r2SCAN+rVV10 run on Si-substituted Pca2₁ HfO2, 6.25% of cation sites, (001) film with εxx = εyy = 0% in the film plane, one Hf30Si2O64 SQS supercell, homogeneous reversal via space group Pbcm, O atoms traversing the cation planes finished: V/N_cation at the transition state = 32.61 Å^3, calculated bandgap energy (at the transition state) = 4.65 eV
LC-ωPBE-D3(BJ)/SMD//B3LYP-D4 run on the aqueous oxidation of the Si-Ge bond of Si(OSiH3)2(GeH3)-GeH3 (a cluster model of SiGe under its native oxide) by HO2⁻, 3 further explicit waters, etchant at 1 mol/L, multistep oxidation (remark: this method missed its lab check; rough, as its top isn't a saddle; ωB97M-V's barriers for Ge and SiGe are far above those from measured etch rates) finished: Gibbs free energy barrier at 25 °C (largest rise from the reactants or any preceding minimum) = 36.3 kJ/mol, decadic logarithm of the Eyring–Polanyi rate per bond in s⁻¹ at 25 °C with etchant at 1 mol dm⁻³ = 6.4
r2SCAN ΔSCF run on amorphous In-Ga-Zn oxide (In:Ga:Zn = 4:2:3), Zn atom (neighbours O at 1.94, 1.96, 1.97 and 1.99 Å; nearest metal In at 3.07 Å; 2.01 Å from the defect) at an O vacancy (charge +2; the missing O was bonded to 1 Ga and 2 Zn; nearest metals Zn at 2.0 Å, Ga at 2.1 Å, Zn at 2.3 Å, In at 3.5 Å and Ga at 3.6 Å) (remark: not checked against measurements; a learned potential made the glass; without the cell's charged background, about 0.2 eV higher per unit of positive charge) finished: Zn 2p core-level binding energy shift relative to the Zn average in the defect-free film = 0.16 eV
harmonic transition-state theory on RPBE//rev-vdW-DF2 run on conversion of surface-bound cyclo[C(CH2CH3)(O)CHCHCHCHCH] to cyclo[C(CH2CH3)(O)CHCCHCHCH] by O adatoms, with OH* as co-product, on Ru(0001) finished: 200 °C forward rate constant per site at unit coverages, log10(k/s⁻¹) = -4.4, 300 °C forward rate constant per site at unit coverages, log10(k/s⁻¹) = -1.3, 400 °C forward rate constant per site at unit coverages, log10(k/s⁻¹) = 0.8, 300 °C reverse rate constant per site at unit coverages, log10(k/s⁻¹) = 6.6
B2GP-PLYP-D3(BJ)//ωB97X-D3(BJ) run on gas-phase DEA pathway of CrO(OH) with CrO⁻ as the ionic fragment and OH as the neutral fragment (remark: not checked against measurements; a ground state's spin is unsure) finished: thermochemical onset at 0 K = 3.52 eV
HSE06 on r2SCAN geometries run on amorphous InGaZnO4 (cooled at 3 K/ps), Ga atom (neighbours O at 1.85, 1.87 and 1.87 Å; nearest metal Ga at 3.15 Å; 1.87 Å from the defect) with the most spin in its sphere at an O vacancy (charge +1; the missing O was bonded to 1 In, 1 Ga and 1 Zn; nearest metals Ga at 1.9 Å, In at 2.1 Å, Zn at 2.2 Å, Ga at 3.6 Å and Ga at 3.7 Å) (remark: a learned potential made the glass; this form is never the stable one in HSE06) finished: integrated s spin density within the atom's PAW sphere = 0.130 electrons, p spin population ρp inside the atom's PAW sphere = 0.113 electrons, net spin of d character in the atom's projector augmented-wave sphere = 0.006 electrons
r2SCAN+rVV10 run on unsupported r-HfO2(111) film (R3, 5 cation layers), indexed with a = 5.1 Å, b = 5.1 Å, c = 5.1 Å, 1 × (adsorbed F⁻ on the P+ face, F_O on the P− face) per 44 Å² cell (remark: not checked against measurements; it may have no barrier to the lower form; only metastable) finished: specific surface energy (mean of both faces, relative to the crystal and free HF and H2O at 0 K) = 0.80 J/m2, energy with respect to the bulk monoclinic (P21/c) phase and isolated HF and H2O molecules at 0 K = 408.5 meV per cation, relative energy (vs. this slab's lowest-energy structure found) = 32 meV per cation, ΔE_vac (P+ surface minus P− surface) = 0.55 eV
DFT (r2SCAN) run on Ga2O3 with an amorphous structure, O atom (bonded to 3 Ga; 2.67 Å from the defect) at an O vacancy holding one H (charge +1; as H on metal; the missing O was bonded to 3 Ga; nearest metals Ga at 1.8 Å, Ga at 1.8 Å, Ga at 2.6 Å, Ga at 3.1 Å and Ga at 3.4 Å) (remark: not checked against measurements; a learned potential made the glass; without the cell's charged background, about 0.2 eV higher per unit of positive charge; with the core hole its sign may differ) finished: initial-state O 1s core-level shift (CLS) from the mean O binding energy in the defect-free film = 0.53 eV, change in the atom's initial-state O 1s binding energy on introducing the defect = 0.41 eV
PBE0-D3(BJ)//ωB97X-D3(BJ) run on gas-phase dissociative ionization e⁻ + Fe(C4H6)(CO)3 → Fe(CO)3⁺ + 1,3-C4H6 + 2 e⁻, ligand: butadiene (remark: not checked against measurements) finished: thermochemical onset at 0 K = 9.34 eV
HSE06 ΔSCF on r2SCAN+rVV10 geometries run on clean MgO(100) slab, Hf atom (bonded to 4 N, and to O of the surface) of intact adsorbed Hf(NMe2)4, areal coverage of 0.71 per square nanometer (remark: not checked against measurements; less sure for a transition metal in a compound) finished: ΔEb(Hf 4f7/2) with respect to Hf with 4 N nearest neighbors in gaseous Hf[N(CH3)2]4 = -0.14 eV
PBEsol ΔSCF on r2SCAN+rVV10 geometries run on trimethylsilylated α-cristobalite SiO2(101) (2.4 OSiMe3/nm², 2.4 OH/nm²), surface O atom (bonded to Si, and to Hf of the adsorbate; 3.3 Å below the adsorbate-free surface's top heavy atom) beside the adsorbed product of the step O-H* + HfCl4 → O-HfCl3* + HCl, areal coverage of 0.61 per square nanometer (remark: its lab check passed, but had no case like this; one of several forms of this termination; the product may have lower forms) finished: O 1s XPS peak position on a binding-energy scale zeroed at the adsorbate-free surface's vacuum level and calibrated with one measured line = 536.82 eV, O 1s binding energy shift relative to the substrate peak = -0.40 eV
ωB97M-V//r2SCAN+rVV10 run on clean Si(001)-(2×1) surface with Sb as the topmost atomic layer, neutral Sn atom on Si's site, surface supercell of 2.36 nm² (remark: r2SCAN+rVV10 missed its lab check) finished: second-layer (first subsurface layer) segregation energy, referenced to the ninth layer, negative if favourable = -0.31 eV, energy change on moving the atom from the ninth to the third layer, between dimer rows = -0.31 eV, E_seg(9→4), inter-row site, negative = favourable = -0.21 eV, ΔE_seg (L9 → L4, sub-dimer-row site), <0 favourable = 0.13 eV, segregation energy to the 6th atomic layer from the 9th (negative = energetically favored) = -0.01 eV
r2SCAN ΔSCF run on TaN(001)/a-HfO2/TaN(001) MIM structure with 4.8 added oxygen atoms per nm², N atom (bonded to 2 Ta at 1.98 to 2.04 Å and 1 Hf at 2.08 Å; 1.2 Å from the defect's centre; 1.5 Å into the amorphous HfO2 from the electrode's outer plane) at an O vacancy (2.0 Å into the amorphous HfO2 from the electrode's outer plane) in a stack (remark: atoms' shifts narrowly missed their lab check; one small model of the interface; the stack has a lower, rebuilt form; includes a wider rearrangement of the stack; atoms move off their sites; a lower structure may be missing) finished: binding energy of the nitrogen 1s core level from the Fermi energy, calibrated using one experimental line = 396.18 eV, N 1s binding energy shift with respect to the average peak position within the electrode without the defect = -1.85 eV
r2SCAN + spin-orbit coupling run on NiYSi in Pnma, #62, r²SCAN meta-GGA geometry, axes labelled c, a, b from longest to shortest finished: resistivity–mean free path product for transport along a, constant-λ approximation = 24.7 ×10⁻¹⁶ Ω m², ρ₀λ product along b (constant mean free path approximation) = 9.86 ×10⁻¹⁶ Ω m², ρ₀λ product along c (constant mean free path approximation) = 22.1 ×10⁻¹⁶ Ω m², ρλ product (constant mean free path, from the direction-averaged conductivity) = 16.0 ×10⁻¹⁶ Ω m²
ωB97M-V//r2SCAN+rVV10 run on amorphous HfF4, reaction Hf* + 4 F* + 4 SiI4(g) → Hf vacancy + HfI4(g) + 4 SiFI3(g) at a top Hf atom (originally bonded to 6 F), 1.39 nm² cell (remark: r2SCAN+rVV10 missed its lab check on which materials etch; one site of one small amorphous model) finished: energy of the overall reaction per atom removed = 2.12 eV
optB88-vdW//r2SCAN+rVV10 run on amorphous MoO3 surface bearing 4.1 OH groups per square nanometer, a model of the native oxide on Mo metal, tetrakis(dimethylamido)molybdenum adsorbed, supercell area of 1.46 nm² (remark: not checked against measurements; one patch of a glass that a learned potential made) finished: molecular E_ads, negative for exothermic adsorption = -3.62 eV
transition-state theory on CCSD(T)//PBE0-D3(BJ) run on gas-phase reaction RuI3 + NH3 → RuI2(NH2) + HI (remark: not checked against measurements; the saddle lies below the separated products; the program warned about an electronic state; the products need a change of spin; the barrier from the reactants' complex may be much higher) finished: log10 of the effective first-order rate constant in s⁻¹ for 100 Pa of coreactant at 200 °C = -4.1, log10 of the effective first-order rate constant in s⁻¹ for 100 Pa of coreactant at 300 °C = -2.8, log10 of the effective first-order rate constant in s⁻¹ for 100 Pa of coreactant at 400 °C = -1.8
B2GP-PLYP-D3(BJ)//ωB97X-D3(BJ) run on the gas-phase ion-pair formation e⁻ + GaBrI → GaBr⁺ + I⁻ + e⁻ (remark: not checked against measurements) finished: thermochemical onset at 0 K = 7.62 eV
scalar-relativistic LDA run on neutral Cs atom interacting with a neutral Pt atom in vacuum, zero of energy at infinitely separated atoms, lowest electronic state obtained (remark: not checked against measurements) finished: E_int at R = 0.4 Å = 8974.9 eV, E_int at R = 0.45 Å = 6264.2 eV, E_int at R = 0.5 Å = 4527.4 eV, E_int at R = 0.6 Å = 2520.6 eV, E_int at R = 0.7 Å = 1452.7 eV, E_int at R = 0.8 Å = 871.4 eV
r2SCAN-D4//PBE0-D3(BJ) run on gas-phase reaction ZrCl4 + NH3 → ZrCl3(NH2) + HCl (remark: not checked against measurements; the saddle lies below the separated products; the barrier from the reactants' complex may be much higher) finished: single-step enthalpy barrier at 298 K from separated reactants = 66.2 kJ/mol
detailed balance with unit sticking on rev-vdW-DF2 run on C6H6 adsorbed on Mo/N-terminated β-Mo2N(001) (remark: this method missed its lab check on binding energies) finished: log10(k_des/s⁻¹) at 200 °C = -10.1, log10(k_des/s⁻¹) at 300 °C = -5.3, log10(k_des/s⁻¹) at 400 °C = -2.1
scalar-relativistic CCSD(T) run on neutral He atom interacting with a neutral Cu atom in vacuum, zero of energy at infinitely separated atoms, lowest electronic state obtained (remark: not checked against measurements) finished: E_int at R = 2 Å = 0.336 eV, E_int at R = 2.2 Å = 0.220 eV, E_int at R = 2.4 Å = 0.140 eV, E_int at R = 2.6 Å = 0.086 eV, E_int at R = 2.8 Å = 0.051 eV
B3LYP-D4/C-PCM run on fourth intermediate in the aqueous cleavage of the Si-N bond of Si(NH2)3-N(SiH3)2 (a cluster model of silicon nitride) by acid hydrolysis with H3O⁺, 3 further explicit waters, etchant at 1 mol/L, associative path; at this point: adduct finished: d(Si–N) for the bond to the leaving group = 1.958 angstrom
optB88-vdW//r2SCAN+rVV10 run on a-Si3N4 with 4.3 NH2/nm² and 4.3 NH/nm², tricarbonyl(trimethylenemethane)ruthenium adsorbed on a full inhibitor layer of hexafluoroacetylacetone (enol) (bound by Hhfac + NH2* → C5HO2F6* + NH3; 1.7 per nm²), supercell area of 1.16 nm² (remark: not checked against measurements; one patch of a glass that a learned potential made; the slab has a lower form) finished: molecular E_ads, negative for exothermic adsorption = -0.69 eV